Simulation summary

We ran LAK on r2SCAN geometries on an In atom (bonded to 5 O and 1 H; to 6 O without the defect; 1.86 Å from the defect) at interstitial H (charge -1; as H on metal; nearest metals Zn at 1.7 Å, In at 1.9 Å, Zn at 2.6 Å, Zn at 3.4 Å and Ga at 3.4 Å) in amorphous InGaZnO4 (remark: such values missed their lab check, which had only other elements; a learned potential made the glass; usually not the lowest form at this charge) and found that its ¹¹⁵In nuclear quadrupole coupling constant (C_Q) is 200 MHz.